Computed values

Crystal & Space group & Theory & Remark & Result \\
\hline
Ca$_{26}$PdS$_{27}$ & I4/mmm, tetragonal & DFT-r2SCAN & - & volume 23 Å^3/atom \\
YNi$_{4}$Sb$_{2}$ & P4$_{2}$/mnm, tetragonal & a learned potential, on a structure that the potential relaxed and DFT didn't & - & volume of the MLFF-optimized structure without DFT optimization 15.98 Å^3/atom; E$_{f}$ (MLIP energy and geometry, not DFT-relaxed) -0.511 eV atom⁻¹; machine-learned force field energy above the hull of competing phases (MLFF-optimised geometry, not optimised by DFT) 63 meV atom⁻¹ \\
Sr$_{2}$SnF$_{6}$ & P4/nmm, tetragonal & PET-MAD corrected by r2SCAN+rVV10, by classical dynamics & the mean slope of a curved Arrhenius plot & F diffusion activation energy E$_{a}$ (pristine crystal, MD with a DFT-corrected MLIP) 0.32 eV \\
Rh$_{3}$TiTe$_{6}$ & C2/m, monoclinic & r2SCAN+rVV10 & the magnetic order is undecided & highest magnetic moment on any atom 0.88 μ_B; magnetization 0.07 T; abs((N_↑ − N_↓)/(N_↑ + N_↓)) at E$_{F}$ 53 %; energy advantage of parallel spin alignment over the best alternative arrangement 1 meV per magnetic atom \\